Compound	Symmetry	Case	Method	Remark	Result
monoclinic Ga2O3	-	Au substituting for Ga, 6-fold O-coordinated Ga site, mean distance 2.00 Å, total magnetic moment 0 μB for q = 0 and 1 μB for q = -1	HSE06	-	(-/0) CTL above the VBM 3.22 eV; (-/0) CTL below the CBM 0.99 eV
the reaction MoH(Cp)* → MoH* + (Cp)* on Mo/Si-terminated tetragonal MoSi2(110)	-	-	rev-vdW-DF2	this method missed its lab check; the saddle has no imaginary mode on a rigid slab	activation energy from the adsorbed reactant 2.76 eV
monoclinic HfO2	#14	complex formed by the H interstitial and a vacant O site, 3-fold Hf-coordinated O site, mean distance 2.08 Å, total magnetic moment 0 μB for q = +3 and 1 μB for q = +2	HSE06	one charge is never the lowest (negative U); the pair isn't bound at some charges; the host also self-traps holes; such energies were too low in their lab check	vertical PL energy, valence band hole captured by the defect at q = +2 2.27 eV; optical ionization energy (vertical) for hole detrapping from charge +3 4.80 eV
zinc substituting for aluminum near the interface of amorphous Al2O3 on amorphous InGa3Zn2O8	-	a-InGa3Zn2O8 side, 0.2 Å from interface 1, site with 5 O nearest neighbors	HSE06	one site in one model	total spin magnetization in charge state -1 0.00 Bohr magnetons; Zn–O bond length, the shortest bond of the Zn atom, in charge state -1 1.875 Å; IAO-based partial atomic charge on Zn at total charge -1 1.55 e
F⁻ attack on a Si(OSiH3)F2-OSiH3 cluster representing SiO2 with Si–O bond rupture in aqueous medium	-	microsolvated by 2 extra waters, 1 mol/L etchant, associative route	PBE0-D3(BJ)/SMD//B3LYP-D4	this method missed its lab check; the change with temperature is unreliable	log₁₀(k_TST/s⁻¹) per bond (80 °C, [etchant] = 1 M) 3.3
ordered Ga0.75Al0.25P	#215	Rh substituting for Al, ordered alloy	r2SCAN	-	distance between Rh and its nearest neighbor P in the +2 charge state 2.28 Å; Rh off-site displacement, q = +2 0.02 Å; distance between Rh and its nearest neighbor P in the +1 charge state 2.29 Å; Rh off-site displacement, q = +1 0.09 Å
interstitial hydrogen near the 4H-SiC(11-20)/SiO2 interface	-	6.8 Å into 4H-SiC from interface 1, bonded to 1 C + 1 Si at charge +1 and to 4 Si at charge -1	HISS	one site in one model; its depth differs with its charge; the same calculation in HSE06 missed its lab check	defect effective U parameter centered on charge state 0 -1.28 eV
β-Si3N4(0001) with 6.0 NH2 and 6.0 NH per nm²	-	band of the symmetric N-H stretch of weakly hydrogen-bonded NH2 bonded to Si (3 modes per cell) at the reacting site before the step N-H* + Si(nPr)(OMe)3 → N-Si(nPr)(OMe)2* + MeOH, 1.5 nm² cell	PBEsol	such values missed their lab check in r2SCAN+rVV10	harmonic vibrational frequency (intensity-weighted average) 3366 cm-1